First-principles data

Calculations on randomly placed Si atoms on Nb sites in NbSi2 (P6222) (12.2 per 100 lattice sites, or 37% of the Nb sites, atoms at rest, averaged over directions) with LDA + Kubo-Greenwood on PBEsol geometries (remark: not checked against measurements; the lattice partly rebuilt itself on relaxing) yield a residual resistivity ρ0 of 181 μΩ·cm and a specific residual resistivity of the defects ρ0/c of 15 μΩ cm per % of sites.

Calculations on amorphous TaSi2 (melt-quenched, atoms at rest) with LDA + Kubo-Greenwood on PBEsol geometries (remark: the same calculation in r2SCAN missed its lab check on glasses; such Si-rich glasses come out far too low; a learned potential made the glass) yield a residual resistivity of 179 μΩ·cm.

Calculations on antisite disorder in Al8Mo3 (C2/m) (long-range order parameter 0.01, where 1 is ordered and 0 random, atoms at rest, averaged over directions) with r2SCAN + Kubo-Greenwood on PBEsol geometries (remark: not checked against measurements; a cell changed shape, which a film might not allow) yield a residual resistivity ρ0 of 148 μΩ·cm.

Calculations on O atoms randomly occupying interstitial sites in Cu (Fm-3m) (mean over directions with stationary atoms, 12.0 defects for every 100 sites of the host lattice) with r2SCAN + Kubo-Greenwood on PBEsol geometries (remark: not checked against measurements) yield a residual resistivity ρ0 of 96.7 μΩ·cm and a specific residual resistivity of the defects ρ0/c of 8.0 μΩ cm per % of sites.